Calculated properties

compound & space group & system & theory & remark & result \\
\hline
CdAl$_{4}$P$_{4}$Te & R3m & +1% [11$\bar{2}$0] uniaxial strain & HISS & - & volume 22.6 Å³/atom \\
Rb$_{5}$H$_{4}$Cl & Immm & - & SOGGA & doubtful & hole mass (harmonic mean over directions) 1.448 m_e \\
La$_{2}$Co$_{5}$PtAl$_{4}$ & Cmmm & - & DFT (r2SCAN) & doubtful & bulk modulus 63 GPa \\
ZnTlAlSeS2Te & P1 & - & DFT-PBEsol & doubtful & mean electronic relative permittivity 10.16; long-wavelength refractive index (mean over directions) 3.187 \\
LaMnBiO6 & P312 & - & PBEsol+U & not the ground state & electron effective mass 0.60 m_e \\
Y$_{2}$SbTe & C2/m & - & HISS & - & density of states within about 0.4 eV of the Fermi level 0.344 states/eV per atom \\
La2RuCuC & P4/mmm & - & HISS & - & calculated band gap 0.00 eV \\
CaHg$_{4}$S$_{3}$Te$_{2}$ & R3m & - & DFT (r2SCAN) & - & volume 30.8 Å³/atom \\
Mg$_{2}$Mn$_{2}$S$_{3}$Se & R3m & - & DFT (r2SCAN) & not the ground state & lowest optical phonon at the zone centre (negative if imaginary) 41.74 cm⁻¹ \\
SrMgCu2Ge2 & P-3m1 & on the lattice of SrMgZn2Ge2 & PBEsol+D3 & - & calculated band gap 0.00 eV \\
ZrLiSi & P$\bar{6}$m2 & - & hybrid DFT (HSE06) & - & bulk modulus 107 GPa \\
MgCdO$_{2}$ & I$\bar{4}$2d & - & DFT-PBEsol & - & bulk modulus 113 GPa \\
CrB-type YSi & Cmcm & -1.6% uniaxial strain along [100] & PET-OMat-S (machine-learned potential) & - & volume 21.5 Å³/atom \\
Y3AsTe2 & P-3m1 & -0.75% biaxial strain in the (0001) plane & DFT (r2SCAN) & - & strain normal to the (0001) plane 0.791 % \\
AgCuHgSiTe$_{4}$ & I$\bar{4}$ & - & DFT (r2SCAN) & without LO-TO splitting & highest zone-center phonon 342 cm-1 \\
CuNb$_{2}$Sb$_{3}$ & P$\bar{4}$m2 & +1.5% [001] uniaxial strain & r²SCAN+SOC & - & density of states within about 0.2 eV of the Fermi level 0.568 states/eV per atom; energy relative to the unstrained cell 2.607 meV/atom; uniaxial stress, positive in tension 2.708 GPa \\